Calculations on Fe(NH3)2C2O4 [No. 15] with r²SCAN+U+rVV10 yield a formation energy from the elements of -0.86 eV atom⁻¹.
Calculations on Na2FeInO4 [P2/m] with r²SCAN+U yield a formation energy from the elements of -1.85 eV atom⁻¹.
Calculations on ZnPd7Sb2As2 [No. 139] with r²SCAN yield a formation energy from the elements of -0.35 eV atom⁻¹.
Calculations on GaFe4V [No. 65] with r²SCAN yield a formation energy from the elements of -0.12 eV atom⁻¹.
With r²SCAN, we obtain for Mg17Eu2 [No. 194] a formation energy from the elements of -0.06 eV atom⁻¹.
With r²SCAN, we obtain for Ca2K3H7 [No. 139] a formation energy from the elements of -0.45 eV atom⁻¹.
With r²SCAN, we obtain for NiFe12Ge3 [No. 221] a formation energy from the elements of -0.01 eV atom⁻¹.
With r²SCAN+U, we obtain for CoAm2S2O14Te2 [No. 2] a formation energy from the elements of -1.98 eV atom⁻¹.
Calculations on C23H14Br2O [No. 2] with r²SCAN+rVV10 yield a formation energy from the elements of 0.00 eV atom⁻¹.
Calculations on InIrRhNb [No. 119] with r²SCAN yield a formation energy from the elements of -0.49 eV atom⁻¹.
With r²SCAN+rVV10, we obtain for GST225 [No. 8] a formation energy from the elements of -0.05 eV atom⁻¹. Measurements on Ge2Sb2Te5 (layered tetradymite-like, P-3m1) find a formation enthalpy of -96.16 kJ/mol, or -0.1107 eV/atom (298 K, silver-saturated, extrapolated from 455-505 K, EMF of galvanic cells).
Calculations on BePH3 [No. 5] with r²SCAN+rVV10 yield a formation energy from the elements of -0.10 eV atom⁻¹.
Calculations on MnZrAs [No. 189] with r²SCAN yield a formation energy from the elements of -0.86 eV atom⁻¹.
With r²SCAN, we obtain for MgMn6Sn6 [P6/mmm] a formation energy from the elements of -0.05 eV atom⁻¹.
Calculations on LaSr2F7 [No. 156] with r²SCAN yield a formation energy from the elements of -4.30 eV atom⁻¹.
With r²SCAN+rVV10, we obtain for IrAgI4 [No. 12] a formation energy from the elements of -0.18 eV atom⁻¹.
Calculations on CrLi9N5 [No. 2] with r²SCAN yield a formation energy from the elements of -0.70 eV atom⁻¹.
With r²SCAN, we obtain for V7Sn [I4/mmm] a formation energy from the elements of -0.06 eV atom⁻¹.
With r²SCAN, we obtain for Y6P2TeS3 [C2/m] a formation energy from the elements of -2.04 eV atom⁻¹.
Calculations on AuAg4Pd [No. 12] with r²SCAN yield a formation energy from the elements of -0.09 eV atom⁻¹.
Calculations on K2ZrH6 [Ama2] with r²SCAN yield a formation energy from the elements of -0.42 eV atom⁻¹.
With r²SCAN, we obtain for USbN [No. 129] a formation energy from the elements of -1.18 eV atom⁻¹.
Calculations on Rh2EuGe2 [No. 139] with r²SCAN yield a formation energy from the elements of -0.90 eV atom⁻¹.
Calculations on Rb3Cs2Br3F2 [No. 139] with r²SCAN+rVV10 yield a formation energy from the elements of -2.30 eV atom⁻¹.